AcVO3 (Pm-3m, #221), double counting: following, bands: r2scan, kelvin: 600 / r²SCAN+DMFT at 600 K with no U on the anions / change in resistivity ρ on lowering the assumed scattering rate from Γ to Γ/10 20 % / electronic thermal conductivity κe in the paramagnetic state at 600 K from DMFT 5.7 W/(m K)